First-principles data

With HISS, we obtain for an In dangling-bond defect (two In–P back bonds, one In–O) in the interfacial region of Al2O3 on In-terminated InP(001) (0.4 Å into the InP from interface 2, the lower cation-terminated (001) face of InP against Al2O3, total charge +1, reaction: In-H + H in a bond of the channel → bare In + H2) (remark: one path at one site in one model; the bonds that change differ from those named; the reactants have a lower arrangement; not checked against measurements) an energy of the initial state relative to the neutral dangling bond alone, H2 in the gas and a hole at the valence edge of InP of -0.99 eV.